BaPb3O4 (I4mm, no. 107) by mBJ => orientationally averaged effective hole mass (harmonic average) 2.646 m₀
MgPbC4N4S4 (I-4, no. 82) by TM => orientationally averaged effective hole mass (harmonic average) 1.454 m₀
Zn3Sb6SeS2 (Cm, no. 8) by HSE06+D3(BJ) => orientationally averaged effective hole mass (harmonic average) 0.229 m₀, mixing energy relative to ZnSb2Se and ZnSb2S in the R3m structure -1.082 meV/atom
Cs2S2O5 (P1) by DFT-r2SCAN (remark: doubtful) => orientationally averaged effective hole mass (harmonic average) 8.030 m₀
Cu2InScSe3S (P1) by DFT (LDA) => orientationally averaged effective hole mass (harmonic average) 1.575 m₀
Na2AuBr (Fm-3m, no. 225) by vdW-DF-cx => orientationally averaged effective hole mass (harmonic average) 0.329 m₀
GaBAsSb (I212121, no. 24) by DFT-PBEsol => orientationally averaged effective hole mass (harmonic average) 0.143 m₀, G_VRH 58.27 GPa, E_Hill 141.9 GPa, maximum zone-centre vibrational frequency of the computational cell 571.8 cm⁻¹, Poisson's ratio (Hill) 0.217, hardness (Vickers, empirical estimate) 8.799 GPa
La2C2N4IBr (Pm, no. 6) by DFT-PBEsol (remark: doubtful) => orientationally averaged effective hole mass (harmonic average) 0.732 m₀
NaSrAlH6 (F-43m, no. 216) by DFT-r2SCAN => orientationally averaged effective hole mass (harmonic average) 0.651 m₀
AlSbSiSe (P3m1, no. 156) by r²SCAN+D3(BJ) => orientationally averaged effective hole mass (harmonic average) 0.372 m₀
AgBiSnS4 (Imma) by DFT-r2SCAN => orientationally averaged effective hole mass (harmonic average) 1.052 m₀
SrZn2O3 (Immm) by DFT-PBEsol => orientationally averaged effective hole mass (harmonic average) 1.005 m₀, G_VRH 57.58 GPa, E_Hill 150.8 GPa, Poisson's ratio (Hill) 0.309, longitudinal wave velocity of the polycrystalline aggregate 5.869 km/s
WMo2S2Se4 (Cm, no. 8) by r²SCAN+D3(BJ) => orientationally averaged effective hole mass (harmonic average) 0.834 m₀
Na4ZnAs2 (R-3m, no. 166) by MS2 => orientationally averaged effective hole mass (harmonic average) 0.761 m₀
MgHg2ZnSe4 (P-42m, no. 111) by DFT-PBEsol (remark: doubtful: the gap is so narrow that the bands may be inverted) => orientationally averaged effective hole mass (harmonic average) 0.082 m₀
Ba3Sr3B2P2O6 (P-6m2, no. 187) by r²SCAN+D3(BJ) (remark: doubtful) => orientationally averaged effective hole mass (harmonic average) 0.973 m₀